First-principles data

Compound & Symmetry & Functional & Remark & Formation energy referenced to the I4/mmm phases of Ba4Bi2O and Sr4Bi2O [meV atom⁻¹] \\
\hline
Bi2SrBa3O & Immm & PBEsol+D3 & doubtful: the cell and its end members may not have kept one structure & -16.69 \\
Bi2Sr2Ba2O & I4/mmm & MACE-MPA-0 (machine-learned potential) & doubtful: the cell and its end members may not have kept one structure & 85.51 \\